Computed values

We ran r²SCAN on Ca2Zr3O8 (No. 12) and found that its calculated band gap is 4.32 eV.